Task: estimate the r2SCAN+rVV10 result for a surface Mo atom (bonded to H, O and 10 Mo; 1.2 Å below the adsorbate-free surface's top heavy atom; one of 2 alike) beside reacted SiHMe3 (split into C3H9Si (on O) and H (on Mo)) on Mo(110), with half a layer of O in threefold hollows (2×1) (coverage 0.89 per nm²) (remark: other products may be lower).
Answer: bond length d(Mo-H) 2.03 angstrom, bond length d(Mo-O) 2.25 angstrom, d_min(Mo–Mo) 2.57 angstrom and longest Mo–Mo bond length 3.23 angstrom